Simulation summary

At the rev-vdW-DF2 level, the band of the In-O stretch of O bonded to Hf and In (one mode per cell) at the reacting site after the step Hf-O-H* + InMe3 → Hf-O-InMe2* + CH4 (earlier: HfCl4 binds at O-H and loses Cl as HCl, then H2O replaces the grafted group's Cl with OH, releasing HCl (three times)) on α-cristobalite SiO2(101) with a single-silanol density of 4.9 nm⁻² (1.6 nm² per periodic cell) (remark: such values missed their lab check in r2SCAN+rVV10; the product may have lower forms; less sure, as it couples to atoms that were held) shows a harmonic vibrational frequency of 431 cm⁻¹.